- Fe₂Pd₇ (Fmmm, No. 69): rVV10 net magnetic moment μ 1.0 μ_B/atom
- Sn₃NbS₂Se₃ (P3m1, No. 156): rVV10 formation enthalpy -0.3 eV per atom
- Zr₃BC₃ (P4/mmm, No. 123): WC atomic volume 12 Å^3/atom
- PdIn₂ (I4/mcm, No. 140): PET-MAD-S 1.6 (machine-learned potential) lowest optical-branch frequency at the BZ center (negative for an imaginary mode) 67.75 cm-1
- TiWAl (Fmm2, No. 42): HSE06 hybrid DFT electronic density of states near the Fermi level (within about 0.2 eV) 0.562 states/eV per atom
- CdZn₅O₆ (P31m, No. 157): r2SCAN meta-GGA crystallographic density Dx 5.948 g/cc, mean nearest-neighbor separation 1.983 Å, cell parameter a 5.712 Å, c-axis lattice parameter 5.288 Å, Cd-site bond length averaged over the 4 nearest neighbours 2.190 Å
- HfZrB₂ (Amm2, No. 38): DFT (PBEsol) Hill-averaged Poisson ratio 0.193, longitudinal wave velocity of the polycrystalline aggregate 6.394 km s⁻¹, polycrystalline transverse sound velocity 3.945 km s⁻¹, Debye temperature from elastic constants 552.1 K
- AuPd₃ (I4/mmm, No. 139): PBEsol+DMFT maximum dynamically screened moment of a d shell in the paramagnetic state 0.116 Bohr magnetons, largest instantaneous d-shell moment m_inst 0.696 Bohr magnetons, quasi-particle mass in units of the bare band mass 1.204